Computed values

thermal ALD of RuAl on Al-terminated RuAl(100) from RuCp2, then Al(CH3CH(CH2)CH3)3 (doses: 10 Pa for 2 s then 100 Pa for 10 s, with 5 s purges) was studied in a mean-field microkinetic model on rev-vdW-DF2 (worse than guessing on published processes) (remark: this model missed its lab check; the model has no sink for the precursor's carbon, so any that stays limits growth; the cycles deposit an excess of the co-reactant's metal; the co-reactant alone keeps depositing its own metal), where its net Ru GPC at 200 °C equals 0.0061 atoms/nm² and its net Ru GPC at 300 °C equals 0.032 atoms/nm².
Within a mean-field microkinetic model on optB88-vdW//rev-vdW-DF2 (worse than guessing on published processes), ABC-type thermal ALD of Ru on Ru(0001) (A = Ru(PF₃)₅, B = O₃, C = H₂) (doses: 10 Pa for 2 s then 100 Pa for 10 s then 100 Pa for 10 s, with 5 s purges) (remark: this model missed its lab check; no growth of Ru; that may be false, as this functional puts deposition too far uphill; not yet steady) is found to have a net Ru GPC at 400 °C of 0.011 atoms/nm².